Q: What does r2SCAN+rVV10 give for K2MgSiSe4 (space group #121)?
A: The mean K Bader volume is 19.9 Å³, the mean Mg Bader volume is 6.9 Å³, the mean Si Bader volume is 8.6 Å³ and the mean Se Bader volume is 38.1 Å³.

Q: What does r2SCAN meta-GGA give for Hf2ZrZn (space group #10)?
A: The ρλ figure of merit along the worst transport axis is 45.0 ×10⁻¹⁶ Ω m².

Q: What does r2SCAN+U+rVV10 give for CsRbMnBr4 (space group #11)?
A: The occupation n_4p per Br atom is 5.7 and the VBM-referenced center of mass of the occupied Br 4p partial DOS is -1.64 eV.

Task: estimate the r2SCAN meta-GGA result for CaCu4S3 (space group Cmcm).
Answer: valence-band separation E_v1 − E_v2 0.17 eV

Task: estimate the r2SCAN meta-GGA result for SrAg2VS4 (space group I222).
Answer: shortest V–S bond length 2.23 Å, shortest Ag–S bond length 2.49 Å and shortest Sr–S bond length 3.16 Å

Q: What does r2SCAN shifted to the HSE06 gap give for Ca2Cu2ThS5 (space group #12)?
A: The RI at 589 nm (vibration direction 47° from a) is 2.70, the refractive index along the b axis at 589 nm is 2.79 and the RI at 589 nm (25° from the c axis) is 2.86.

Q: What does r2SCAN+rVV10 give for C7H5NO5Pb (space group P21/c)?
A: The rigidity modulus is 9.6 GPa, the E is 26.0 GPa, the Poisson's ratio is 0.36, the density is 3.34 g/cc, the K is 26.3 GPa and the elastic anisotropy index Aᵁ is 4.6.

Task: estimate the r2SCAN meta-GGA result for TiTa4Mn5 (space group #123).
Answer: shortest Ta–Mn bond length 2.60 Å and shortest Ti–Mn bond length 2.62 Å

Q: What does r2SCAN+rVV10 give for ScSeCl (space group #59)?
A: The hole effective mass along the a axis is 0.29 m_0 and the effective hole mass parallel to b is 0.61 m_0.

Task: estimate the r2SCAN meta-GGA result for Ag2MnCr2Se6 (space group C2/m).
Answer: net magnetic moment μ 0.0 Bohr magnetons per atom

Task: estimate the r2SCAN+U result for CaV2O4 (space group #20).
Answer: mean Bader effective charge Q_B of Ca 1.56 e, mean Bader effective charge Q_B of V 1.91 e and mean Bader effective charge Q_B of O -1.34 e

Task: estimate the r2SCAN meta-GGA result for PdPt2Cu9 (space group #123).
Answer: partial DOS of Pd 4d states at E_F per eV and Pd atom 0.17, partial DOS of Pt 5d states at E_F per eV and Pt atom 0.25 and partial DOS of Cu 3d states at E_F per eV and Cu atom 0.18

Q: What does r2SCAN meta-GGA give for Ni5ZnAl2 (space group #139)?
A: The enthalpy of formation is -0.4 eV per atom.

Q: What does r2SCAN meta-GGA give for Ca4In3 (space group R-3)?
A: The C15 is 8.1 GPa.

Task: estimate the r2SCAN meta-GGA result for Nb2Cr4Ge3C3 (space group #15).
Answer: N(E_F) 0.51 per eV per atom

Task: estimate the r2SCAN+rVV10 result for C16H12Cl2HgN4O2 (space group #2).
Answer: occupation n_5d per Hg atom 9.9, VBM-referenced center of mass of the occupied Hg 5d partial DOS -5.98 eV, occupation n_2p per C atom 2.6, VBM-referenced center of mass of the occupied C 2p partial DOS -5.11 eV, occupation n_2p per O atom 4.7 and VBM-referenced center of mass of the occupied O 2p partial DOS -3.48 eV

Q: What does r2SCAN+rVV10 give for Cs3Na2Cl5 (space group #71)?
A: The EFG tensor eigenvalue V_zz for Na is -0.53 ×10²¹ V/m², the sodium electric field gradient (EFG) asymmetry parameter is 0.60, the Na quadrupolar coupling constant C_Q (absolute value) is 1.34 MHz and the highest-frequency Na NQR line is 0.708 MHz.

Task: estimate the r2SCAN+rVV10 result for C7H12CuN5S3 (space group #11).
Answer: m_h* at 2° from [101] 8.4 m_0 and effective hole mass parallel to b 20 m_0

Task: estimate the r2SCAN meta-GGA result for SrMg5Pd2 (space group #71).
Answer: real part of the dielectric function at 633 nm -15 and absorptive part ε_2 of the complex permittivity for 633 nm light 7.1

Task: estimate the r2SCAN meta-GGA result for Au6Zn3Ga (space group P21/m).
Answer: occupation n_5d per Au atom 9.7, E_F-referenced center of mass of the occupied Au 5d partial DOS -4.89 eV, occupation n_3d per Zn atom 10, E_F-referenced center of mass of the occupied Zn 3d partial DOS -7.79 eV, occupation n_4s per Ga atom 1.4 and E_F-referenced center of mass of the occupied Ga 4s partial DOS -6.77 eV

Task: estimate the r2SCAN meta-GGA result for SrIr2Zn9 (space group I41/amd).
Answer: EFG tensor eigenvalue V_zz for Sr 0.45 ×10²¹ V/m², strontium electric field gradient (EFG) asymmetry parameter 0.00, Sr quadrupolar coupling constant C_Q (absolute value) 3.35 MHz and highest-frequency Sr NQR line 0.558 MHz

Task: estimate the r2SCAN meta-GGA result for Ni2Cu2AuZn2 (space group #12).
Answer: shortest Ni–Cu bond length 2.49 Å, shortest Cu–Zn bond length 2.51 Å and shortest Ni–Au bond length 2.61 Å

Q: What does r2SCAN meta-GGA give for MgNpS3 (space group #11)?
A: The electron band mass is 11.00 m_0.

Task: estimate the r2SCAN meta-GGA result for Y2Pd4InGe3 (space group #115).
Answer: N(E_F) 0.49 per eV per atom